Calculated properties

HSE gives a neutral O vacancy defect (Vac_O) in Sn2Ti2Sc2O [I4/mmm, tetragonal] (35-atom cell, from the pure elements) (remark: doubtful: it includes the strain energy of another functional's geometry) a formation enthalpy of 5.03 eV.